pristine TiN(100), reaction Mo(CO)6 → Mo(CO)5* + CO* at a full inhibitor layer of iodoethane (bound by EtI → C2H5* + I*; 1.7 per nm²), supercell area 1.78 nm², p_gas = 10 Pa / transition-state theory on rev-vdW-DF2//r2SCAN+rVV10 (remark: not checked against measurements; its electronic state is in doubt; the inhibitors move aside, over an unknown barrier; the product can fall back, so it assumes a further step that takes 1 s; with estimated vibrations) / log10 of the net rate per site in s⁻¹, ignoring competing reactions (150 °C) -5.4 / log10 of the net rate per site in s⁻¹, ignoring competing reactions (250 °C) -7.4 / log10 of the net rate per site in s⁻¹, ignoring competing reactions (350 °C) -8.7